- LaLuO3/BaZr0.75Sn0.25O3 on LaLuO3(001): a dielectric-dependent hybrid+SOC (remark: this method failed a lab check: barrier for electrons) CBO (BaZr₀.₇₅Sn₀.₂₅O₃ − LaLuO₃) -1.856 eV
- rock salt-structured BaO(001)/CoAl(110) interface: r2SCAN+rVV10 with HSE06 band edges E_c − E_F at the interface 1.80 eV
- InGaAs₂(112) [P-4m2] [zincblende (110)]/AlInAs₂(100) [P-4m2] [zincblende (110)] stack, lattice match 3: r2SCAN+rVV10 with HSE06 band edges (remark: not checked against measurements) VBO (InGaAs₂ − AlInAs₂) 0.28 eV, CBO (InGaAs₂ − AlInAs₂) -0.56 eV
- ZnS(110) [F-43m]/CaCO₃(21-34) [R-3c] interface: r2SCAN+rVV10 ideal work of separation (W_sep) 0.50 J/m², minimum interfacial distance 2.02 angstrom, interface dipole potential step ΔV 1.17 eV
- I-42d CuInSe2(110) on I-42d CuGaSe2(110): r2SCAN+rVV10 with HSE06 band edges (remark: this method missed its lab check) CBO (CuInSe₂ − CuGaSe₂) -0.56 eV
- MnO(100) [Fm-3m]/InP(110) [F-43m] stack: r2SCAN+rVV10 with HSE06 band edges VBO (MnO − InP) 0.13 eV, CBO (MnO − InP) 1.76 eV
- F-43m BN(100) on I4mm Pb2ZrTiO6(110) [perovskite (100)]: r2SCAN+rVV10 ideal work of separation (W_sep) 2.91 J/m², minimum interfacial distance 1.38 angstrom, interface dipole potential step ΔV 1.15 eV
- KInTe₂(110) [I4/mcm]/Cs₂PtCl₆(111) [Fm-3m] stack: r2SCAN+rVV10 with HSE06 band edges VBO (KInTe₂ − Cs₂PtCl₆) 2.56 eV, CBO (KInTe₂ − Cs₂PtCl₆) 1.02 eV
- Bi in place of As or P at the interface of In0.5Al0.5As on InP(001), 0.72×10¹⁴ per cm²: DFT (r2SCAN) energy to transfer the dopant from the InP interior to the interface -0.03 eV, energy to transfer the dopant from the In₀.₅Al₀.₅As interior to the interface -0.14 eV, change in the band discontinuities ΔE_v and ΔE_c (In₀.₅Al₀.₅As minus InP) 0.00 eV
- Hf₂Si(001) [I4/mcm]/Sr₂Nb₅O₉(001) [P4/mmm] interface: r2SCAN+rVV10 ideal work of separation (W_sep) 2.88 J/m², minimum interfacial distance 2.17 angstrom, work function of Hf₂Si minus that of Sr₂Nb₅O₉ 1.39 eV
- Im-3m Nb(110) on Pm-3m SrTiO3(100): r2SCAN+rVV10 (remark: this method failed a lab check: work of separation) ideal work of separation (W_sep) 2.83 J/m²
- junction between InGaAs (In content 62.5%) and InAsP (P content 93.75%) (substrate: InP(001)): HSE06+SOC CBO (InAs₀.₀₆₂₅P₀.₉₃₇₅ − In₀.₆₂₅Ga₀.₃₇₅As) 0.348 eV, VBO (In₀.₆₂₅Ga₀.₃₇₅As − InAs₀.₀₆₂₅P₀.₉₃₇₅) 0.425 eV, calculated band gap of In₀.₆₂₅Ga₀.₃₇₅As 0.536 eV, calculated band gap of InAs₀.₀₆₂₅P₀.₉₃₇₅ 1.309 eV
- amorphous La0.9Ti0.1O0.94N0.4 on 4H-SiC: r2SCAN with hybrid band edges (remark: a learned potential made the glass) VBO (4H-SiC − La₀.₉Ti₀.₁O₀.₉₄N₀.₄) 0.268 eV
- Al₂O₃(11−20) (corundum type)/CoAl(110) interface: r2SCAN+rVV10 (remark: this method failed a lab check: a work of adhesion's change between two substrates) separation work 1.29 J/m², adhesion energy W_ad (capped at twice the metal's surface energy) 1.29 J/m², contact angle 121 degrees
- HfO₂(010) [Pbca]/Cu(100) [Fm-3m] interface: r2SCAN+rVV10 (remark: an idealized interface; this method failed its lab check) inverse interfacial capacitance density at fixed ionic positions -0.4 m²/F, clamped-ion EOT penalty -0.2 angstrom
- Zn0.25Mg0.75S0.75Se0.25/Ge on GaAs(110): HSE06+SOC (remark: this method failed a lab check: barrier for electrons) CBO (Ge − Zn₀.₂₅Mg₀.₇₅S₀.₇₅Se₀.₂₅) -0.307 eV